[HSE] K2EuIO6 (Fm-3m): theoretical energy gap = 2.8 eV
[r2SCAN+rVV10] Ba12GaSi3S20 (Pm): E_f = -2.0 eV per atom
[r²SCAN] MnCu4Al (Cmmm): lightness (L*) = 77, a* value = 3, CIE b* = 4, C* = 6
[r2SCAN+rVV10] Y8Ge3PSe3 (R-3m): ħω_p (intraband, unscreened) = 2.15 eV, first (lowest) plasmon energy = 15.57 eV, total solar absorptance of an opaque surface = 62 %, luminous transmittance of a 10 nm thick film = 43 %, bandwidth of hyperbolic dispersion = 0.00 eV, mean imaginary dielectric constant ε₂ due to interband transitions at wavelengths of 800 to 2500 nm = 14